Computed values

PBEsol on HSE06 geometries run on β-Ga2O3 (C2/m), Ni on Ga's site, charge 0, spin 1/2, on the Ga site with 6 O at a mean 2.00 Å, about C1 symmetry, nucleus: Ga with 4 O at 1.81 to 1.87 Å, 3.37 Å from the atom with the most spin (remark: the isotropic part lacks core polarization) finished: ⁶⁹Ga isotropic hyperfine coupling = 20.6 MHz, dipolar hyperfine coupling T(⁶⁹Ga) (A∥ = A_iso + 2T) = 2.68 MHz
HSE06 run on α-gallium mononitride, point defect Ni(i), charge +1, spin 1/2, about Cs symmetry, nucleus: Ga with 4 N at 1.94 to 1.95 Å, 3.92 Å from the atom with the most spin, mean of 2 alike (remark: the isotropic part lacks core polarization) finished: ⁶⁹Ga isotropic hyperfine coupling = 55.4 MHz, dipolar hyperfine coupling T(⁶⁹Ga) (A∥ = A_iso + 2T) = 4.09 MHz